DFT results

Q: What does r²SCAN give for F on O's site in amorphous InGaZnO4 of low density (5.53 g/cm³) (charge -1, as a fluoride ion, with two electrons trapped near it, with F bonded to In at 2.27 Å, In at 2.28 Å, In at 2.51 Å) (remark: a learned potential made the glass; the ion has left its site, so it's more like an interstitial near a neutral vacancy)?
A: The highest harmonic wavenumber of the defect with the host atoms frozen is 287 cm⁻¹ and the atoms-in-molecules (AIM) charge on that fluorine atom is -0.82 e.

Task: estimate the transition-state theory on ωB97M-V//PBE0-D3(BJ) result for the gas-phase reaction SiMe2(NMe2)2 + H2O → SiMe2(NMe2)(OH) + HNMe2 (remark: not checked against measurements; the barrier from the reactants' complex may be much higher).
Answer: log10 of the pseudo-first-order rate constant in s⁻¹ at 100 Pa of co-reactant and 200 °C -7.6, log10 of the pseudo-first-order rate constant in s⁻¹ at 100 Pa of co-reactant and 300 °C -5.9 and log10 of the pseudo-first-order rate constant in s⁻¹ at 100 Pa of co-reactant and 400 °C -4.7

Q: What does RPBE give for O diffusion along the (10-13)[1-210] symmetric tilt grain boundary in hcp Ru (remark: the same calculation in r2SCAN missed its lab check)?
A: The O_i migration barrier, [1-210] direction is 0.46 eV and the O_i migration barrier, [30-3-2] direction is 1.84 eV.

Q: What does r2SCAN+rVV10 give for a substrate-free HfO2 film 8 cation layers thick, cut parallel to the (110) plane of the cubic Fm-3m crystal (36 Å² surface cell, 2 H2O added to each of the top and bottom faces) (remark: not checked against measurements; the film left that phase as it relaxed, and what it became depends on the search)?
A: The ECoN in cation layer 1 from the surface (mean of both sides) is 6.4, the ECoN in cation layer 2 from the surface (mean of both sides) is 6.7, the ECoN in cation layer 3 from the surface (mean of both sides) is 6.8 and the ECoN in cation layer 4 from the surface (mean of both sides) is 6.8.